Computed values

Calculations on a rearranged OH-bearing amorphous SiO2 surface at an adsorbed HF coverage of 5.5 nm⁻² (1.45 nm² surface cell) with HSE06//r2SCAN+rVV10 (remark: a rebuilt layer, which a real surface needn't reach; one patch of a glass that a learned potential made) yield a shift of the vacuum level from the unmodified surface, relative to the potential deep in the slab of 0.66 eV.

Calculations on a free-standing (011) film of 8 cation layers cut from non-polar orthorhombic (Pbcn) HfO2 (indexed on a 4.9 × 5.7 × 5.2 Å cell, with 3 H2O taken up on each face per 38 Å² cell) with r2SCAN on r2SCAN+rVV10 geometries (remark: not checked against measurements) yield a total energy referenced to the bulk monoclinic (P21/c) crystal and isolated H2O molecules at T = 0 K of 47.9 meV per cation and an energy of the uncleaved crystal above the bulk monoclinic phase (space group P21/c) of 92.7 meV per cation.